Computed values

## As2O5 [Pnna]
r2SCAN results
energy of formation: -1.16 eV per atom
measured: As2O5 (orthorhombic, P212121): formation enthalpy -1.369 eV/atom (298.15 K)

## SbBF<sub>8</sub> [#63]
HSE06 results
theoretical least direct gap: 7.03 eV

## HfCdMgLi<sub>2</sub>O<sub>5</sub> [#5], gap: HSE06, wavelength: 589, thickness: 500
an independent-particle absorption spectrum (r2SCAN, shifted to HSE06's gap) results
theoretical height of the onset of absorption above the band gap: 0.45 eV
refractive index at 589 nm: 1.93
birefringence at 589 nm: 0.024

## W<sub>2</sub>NbCr<sub>4</sub>O<sub>14</sub> [#102]
r2SCAN+U results
density: 6.64 g/cm³
energy above competing phases: 5 meV/atom

## BaAl<sub>2</sub>O<sub>6</sub>Te [#19]
r2SCAN results
density: 4.26 g/cm³
energy above competing phases: 39 meV/atom
cohesive energy: 5.52 eV/atom

## VCu<sub>3</sub>O<sub>5</sub> [#2]
r2SCAN+U results
volume: 12.0 Å³ per atom

## MoCu<sub>2</sub>O<sub>5</sub> [#14]
r2SCAN+U results
largest atomic moment: 0.58 μB
magnetisation: 0.00 T
lead of parallel spins over the best other order: -61 meV per magnetic atom

## YFeAsO6 [P-1]
r2SCAN+U+rVV10 results
density: 5.06 g/cm³
energy above competing phases: 134 meV/atom